Calculated properties

| Compound | Space group | Case | Functional | Remark | Result | expt. |
|---|---|---|---|---|---|---|
| cubic LiTeF6 | Fm-3m, #225 | constrained to the AgTeF6 lattice | HSE06 | - | near-Fermi-level density of states (DOS, window half-width ≈ 0.2 eV) 0.482 states/eV per atom | - |
| rhombohedral Zr2VFe3 | R-3m, #166 | - | MACE-MPA-0 (machine-learned potential) | - | lowest zone-centre optic mode frequency (negative when imaginary) 133.6 cm^-1 | - |
| trigonal WRu3N4 | P3m1, #156 | - | PET-OMat-S (machine-learned potential) | - | lowest zone-centre optic mode frequency (negative when imaginary) 80.39 cm^-1 | - |
| orthorhombic GaCl | Cmcm, #63 | [001] axis strained uniaxially by -0.8% | optB88-vdW | - | lowest zone-centre optic mode frequency (negative when imaginary) 40.27 cm^-1 | - |
| AgPt5 | P4/mmm | - | optB88-vdW | - | enthalpy of formation 0.01 eV atom⁻¹ | - |
| NiAs-type MgTe | P63/mmc | +1.5% shear strain between [1-100] and [11-20] | rev-vdW-DF2 | - | energy difference ΔE with respect to the unstrained lattice 0.377 meV per atom; shear stress component 0.311 GPa | - |
| tetragonal PdCu2Al3 | P4/mmm, #123 | - | PBEsol | - | near-Fermi-level density of states (DOS, window half-width ≈ 0.2 eV) 0.234 states/eV per atom; intraband plasma frequency ω_p (isotropic average) 6.368 eV; ω_p (basal plane) 6.832 eV; unscreened plasma frequency along c 5.320 eV; mean ρ_0 × λ over crystal directions 11.64 10⁻¹⁶ Ω m²; in-plane ρλ product 10.21 10⁻¹⁶ Ω m² | - |
| monoclinic HfZr2Ir6Pt3 | C2/m, #12 | - | HSE06 | - | longitudinal sound velocity v_l (polycrystalline) 5.306 km s⁻¹; polycrystalline transverse sound velocity 3.097 km s⁻¹; Debye temperature Θ_D from the average sound velocity 410.7 K | - |
| tetragonal Sr4PbO5 | I4, #79 | - | HSE06 | - | enthalpy of formation -2.40 eV atom⁻¹ | - |
| Sc10CuAu | I4/mmm | - | HSE06 | - | magnetic moment 0.66 μB per atom | - |
| hexagonal NaLuO2 | P6_3/mmc, #194 | [1-100] axis strained uniaxially by -2% | r2SCAN | - | volume per atom 13.1 Å³/atom | - |
| trigonal SrCr2Sb2 | P-3m1, #164 | - | PET-OMat-S (machine-learned potential) | - | Hill-averaged shear modulus G_H 16.64 GPa; VRH-averaged elastic modulus E 44.28 GPa; second-order elastic constant C11 63.74 GPa; second-order elastic constant C12 37.61 GPa; second-order elastic constant C13 31.14 GPa; second-order elastic constant C33 65.43 GPa | - |
| monoclinic ZnV2O6 | C2, #5 | under +3.6% shear between [010] and [001] | PET-MAD-S 1.6 (machine-learned potential) | doubtful | energy difference ΔE with respect to the unstrained lattice 1.993 meV per atom; shear stress component 1.310 GPa | - |
| rhombohedral WSSe | R3m, #160 | under 2 GPa | LDA | - | volume per atom 17.5 Å³/atom | - |
| monoclinic BaSrPtO3 | C2/m, #12 | - | MACE-MPA-0 (machine-learned potential) | - | compression modulus 90 GPa | - |
| diamond-cubic Ge | Fd-3m | at 2 GPa | PBEsol | - | lattice thermal conductivity (κ_xx + κ_yy + κ_zz)/3 at 300 K 54.75 W/m·K; average lattice thermal conductivity of the isotopically pure crystal at 300 K 61.27 W/m·K | Ge (Fd-3m) at ambient pressure: thermal conductivity 60 W/(m K) (bulk) |
| orthorhombic HfVGa | Imma, #74 | - | r2SCAN | - | a-axis lattice constant 5.005 Å; lattice constant b 5.264 Å; unit-cell edge length c 7.470 Å; calculated density 10.10 g/cm³; mean nearest-neighbour distance 2.687 Å | - |
| hexagonal AgCuGa2O4 | P-6m2, #187 | - | PBEsol | - | enthalpy of formation -1.37 eV atom⁻¹ | - |
| monoclinic Rb2YScSe4 | P2/m, #10 | ε = +2.4% along [001], all other strain components zero | PBEsol | without LO-TO splitting | highest-frequency Γ mode without LO–TO splitting 241 cm^-1 | - |
| cubic LiScC | F-43m, #216 | ε = +2% along [111], all other strain components zero | PBE0 | - | computed smallest direct gap 2.337 eV | - |
| rhombohedral Cu3VSSe3 | R3m, #160 | - | r2SCAN+rVV10 | - | enthalpy of formation -0.60 eV atom⁻¹ | - |
| CdZn5S4Se2 | P3m1 | - | DD-RSH-CAM | - | computed smallest direct gap 3.105 eV | - |
| Eu2Cu2SiGe | P-6m2 | - | HISS | doubtful: it relaxed to a cell whose proportions differ from the given one's by over 8% | magnetic moment 2.33 μB per atom | - |
| InGa2AlAs4 | I-42m | - | r2SCAN | - | volume per atom 24.1 Å³/atom | - |